DFT results

compound & space group & system & functional & substitutional energy [eV] \\
\hline
monoclinic Zr2Ta3Ge4 & P2_1/c, #14 & Sc replacing Ta (14-fold site), 1 in every 12 substituted & PET-MAD-S 1.6 (machine-learned potential) & -0.54 \\
TiCo2Al2 & R3m & Ga substituting for Co (next to 6 Al and 6 Co), 1 in 14 & PBEsol & 0.45 \\